Simulation summary

With rev-vdW-DF2 on r²SCAN+rVV10 geometries, we obtain for one H2O molecule in low-density amorphous form of SiO₂ (at one cell's bottleneck, in a ring of 7 Si and 7 O atoms, centred 2.38 Å from the nearest atom of the undisturbed glass, closest contact H to O 1.89 Å) (remark: not checked against measurements; the glass is a bond-switching model; one of the path's saddles is unconfirmed, so the barrier may be too low; a lower path may be missing) a barrier to permeation (highest point of the easiest path through the glass, relative to the free gas) of 0.06 eV and a barrier to diffusion (highest point of the easiest path through the glass, relative to the lowest site) of 0.53 eV.
Calculations on one H2 molecule in vitreous TiSi₂O₆ (at one cell's bottleneck, in a ring of 1 Ti, 7 Si and 8 O atoms, centred 1.78 Å from the nearest atom of the undisturbed glass, closest contact H to O 2.24 Å) with r²SCAN on r²SCAN+rVV10 geometries (remark: not checked against measurements; a learned potential made the glass) yield a barrier to permeation (highest point of the easiest path through the glass, relative to the free gas) of 0.43 eV and a barrier to diffusion (highest point of the easiest path through the glass, relative to the lowest site) of 0.49 eV.
With rev-vdW-DF2 on r²SCAN+rVV10 geometries, we obtain for one H2 molecule in vitreous GeS₂ (at one cell's bottleneck, centred 2.47 Å from the nearest atom of the undisturbed glass, closest contact H to S 2.48 Å) (remark: not checked against measurements; a learned potential made the glass) a barrier to permeation (highest point of the easiest path through the glass, relative to the free gas) of 0.18 eV and a barrier to diffusion (highest point of the easiest path through the glass, relative to the lowest site) of 0.27 eV.
With r²SCAN on r²SCAN+rVV10 geometries, we obtain for one He atom in vitreous Al₃O₃N (at one cell's bottleneck, in a ring of 4 Al, 1 N and 3 O atoms, centred 0.97 Å from the nearest atom of the undisturbed glass, closest contact He to O 1.87 Å) (remark: not checked against measurements; a learned potential made the glass; bonds of the glass change) a barrier to permeation (highest point of the easiest path through the glass, relative to the free gas) of 2.25 eV and a barrier to diffusion (highest point of the easiest path through the glass, relative to the lowest site) of 1.86 eV.
With r²SCAN on r²SCAN+rVV10 geometries, we obtain for one Ne atom in carbon-bridged OSG (SiCOH) with bridging CH₂:O = 1:3 (model Si₃₂C₁₆O₄₈H₃₂) (at one cell's bottleneck, in a ring of 9 Si, 3 C and 6 O atoms, centred 1 Å from the nearest atom of the undisturbed glass, closest contact Ne to H 2.08 Å) (remark: not checked against measurements; the glass is a bond-switching model) a barrier to permeation (highest point of the easiest path through the glass, relative to the free gas) of 0.54 eV and a barrier to diffusion (highest point of the easiest path through the glass, relative to the lowest site) of 0.60 eV.
With PBE0-D3(BJ) on r²SCAN+rVV10 geometries, we obtain for one He atom in vitreous Ga₂O₃ (at one cell's bottleneck, in a ring of 5 Ga and 5 O atoms, centred 1.52 Å from the nearest atom of the undisturbed glass, closest contact He to O 1.98 Å) (remark: not checked against measurements; a learned potential made the glass) a barrier to permeation (highest point of the easiest path through the glass, relative to the free gas) of 1.78 eV and a barrier to diffusion (highest point of the easiest path through the glass, relative to the lowest site) of 1.67 eV.
Calculations on one N2 molecule in B- and P-doped silica glass with B:P:Si = 3:2:14 (simulated as Si₂₈B₆P₄O₇₅) (at one cell's bottleneck, in a ring of 4 Si, 1 B, 2 P and 7 O atoms, centred 1.9 Å from the nearest atom of the undisturbed glass, closest contact N to O 2.45 Å) with r²SCAN on r²SCAN+rVV10 geometries (remark: not checked against measurements; the glass is a bond-switching model) yield a barrier to permeation (highest point of the easiest path through the glass, relative to the free gas) of 1.69 eV and a barrier to diffusion (highest point of the easiest path through the glass, relative to the lowest site) of 1.76 eV.
With PBE0-D3(BJ) on r²SCAN+rVV10 geometries, we obtain for one H2 molecule in vitreous Si₄O₅N₂ (at one cell's bottleneck, in a ring of 7 Si, 1 N and 6 O atoms, centred 1.79 Å from the nearest atom of the undisturbed glass, closest contact H to O 2.20 Å) (remark: not checked against measurements; a learned potential made the glass) a barrier to permeation (highest point of the easiest path through the glass, relative to the free gas) of 0.76 eV and a barrier to diffusion (highest point of the easiest path through the glass, relative to the lowest site) of 0.90 eV.